Simulation summary

## GeSSe, nanosheet
BLYP+SOC results
remark: doubtful
E_vac − EF: 5.19 eV

## GeSi6 [R3m], strained +1.5% in shear between [11-20] and [1-100]
SevenNet-0 (machine-learned potential) results
strain energy Es: 0.665 meV/atom
shear stress τ: 0.684 GPa

## Cd2Hg2S2TeSe [Pm], uniaxial [001] strain of +2.4%, laterally clamped
DFT (PBE) results
strain energy Es: 3.262 meV/atom
uniaxial stress σ (positive in tension): 1.586 GPa

## In2AlN3 [C2/c]
DFT-LDA results
electron band mass: 0.26 m_e

## TiMoTe4 [C2/m], +2% uniaxial strain parallel to [010]
DFT-LDA results
density of electronic states g(E) within roughly 0.4 eV on either side of the Fermi level: 0.723 states/eV per atom

## LiYTe2 [R-3m]
DFT-LDA results
bulk modulus B0: 40 GPa

## Nd2Ru3Fe3Si4 [P2/m]
DFT (PBEsol) results
density of electronic states g(E) within roughly 0.4 eV on either side of the Fermi level: 1.706 states/eV per atom
spin polarization near the Fermi level: 31.71 %
maximum local spin moment: 2.834 Bohr magnetons

## Zn2NCl [P3m1]
PBE+D3(BJ) results
formation energy: -0.30 eV per atom